Simulation summary

* rhombohedral Ti$_5$Ge$_2$N$_8$ in R$\bar{3}$m, No. 166: r2SCAN reflectivity difference ΔR between polarisations at λ = 555 nm 3 points
* Mg2CoH6 in Fm-3m: r2SCAN reflectivity difference ΔR between polarisations at λ = 555 nm 0 points
* monoclinic Ti$_7$O$_8$N$_3$ in C2/m, No. 12: r2SCAN reflectivity difference ΔR between polarisations at λ = 555 nm 5 points
* W6O15N in Pm, wavelength: 555, thickness: 200: r2SCAN reflectivity difference ΔR between polarisations at λ = 555 nm 9 points
* cubic Cu$_7$SnS$_8$ in F$\bar{4}$3m, No. 216: r2SCAN reflectivity difference ΔR between polarisations at λ = 555 nm 0 points
* hexagonal Sc$_7$Ti$_2$TaN$_{10}$ in P6$_3$/mmc, No. 194: r2SCAN reflectivity difference ΔR between polarisations at λ = 555 nm 5 points
* monoclinic MgZr$_2$N$_3$ in C2/c, No. 15, wavelength: 555, thickness: 200: PBEsol reflectivity difference ΔR between polarisations at λ = 555 nm 8 points
* BaY2Te3 in P-3m1: r2SCAN reflectivity difference ΔR between polarisations at λ = 555 nm 3 points
* tetragonal Sr$_{21}$La$_6$O$_{26}$ in I4/mmm, No. 139: r2SCAN reflectivity difference ΔR between polarisations at λ = 555 nm 10 points
* CaY3Te4 in Pm-3m: r2SCAN reflectivity difference ΔR between polarisations at λ = 555 nm 0 points
* rhombohedral Sc$_{21}$Zr$_6$N$_{26}$ in R$\bar{3}$m, No. 166: r2SCAN reflectivity difference ΔR between polarisations at λ = 555 nm 0 points
* cubic BiSb$_4$S$_8$ in F$\bar{4}$3m, No. 216: r2SCAN+rVV10 reflectivity difference ΔR between polarisations at λ = 555 nm 0 points